{"compound": "VWN₂", "space_group": "Pmm2", "method": "r2SCAN", "lattice constant a [Å]": 2.760, "lattice parameter b [Å]": 2.817, "lattice parameter c [Å]": 4.854}
{"compound": "B20 PtAl", "method": "WC", "remark": "doubtful: it includes the strain energy of another functional's geometry", "formation energy from the elements [eV/atom]": -1.04, "expt.": "formation enthalpy -47.95 kcal/mol (298 K)"}
{"compound": "chalcopyrite CuAlS₂", "space_group": "I-42d", "method": "HSE06", "calculated bandgap energy [eV]": 3.03, "expt.": "band gap 3.49 eV (chalcopyrite)"}
{"compound": "In2GaAl3Sb2As4", "space_group": "Cm", "method": "PET-OMat-S (machine-learned potential)", "V/N [Å^3/atom]": 27.6}
{"compound": "antiperovskite Ca₃NBi", "method": "PBE", "G_VRH [GPa]": 46.99, "Young's modulus (Voigt–Reuss–Hill average) [GPa]": 109.4, "elastic stiffness c11 [GPa]": 112.7, "elastic stiffness c12 [GPa]": 25.10, "elastic stiffness c44 [GPa]": 49.27, "Voigt-Reuss-Hill Poisson ratio ν_VRH": 0.164}
{"compound": "InSb-I(110) surface", "system": "11.7 Å film", "method": "PBE+D3", "electron affinity [eV]": 3.79, "expt.": "electron affinity 4.59 eV (single crystal, (110) face, photoelectric threshold minus gap)"}
{"compound": "ordered Ge₀.₃₇₅Si₀.₆₂₅", "space_group": "R3m", "system": "Ga incorporated on the Ge sublattice (site 3 of 3), 1 in 12", "method": "PW91", "remark": "doubtful: it includes the strain energy of another functional's geometry", "substitutional energy [eV]": 0.40}
{"compound": "Ta₂WPtSiGe₃", "space_group": "Pm", "method": "PBE", "crystallographic density Dx [g/cm³]": 12.63, "average nearest-neighbor distance [Å]": 2.545, "lattice constant a [Å]": 4.827, "lattice parameter b [Å]": 4.417, "lattice parameter c [Å]": 6.170, "conventional unit cell angle β [degrees]": 99.48}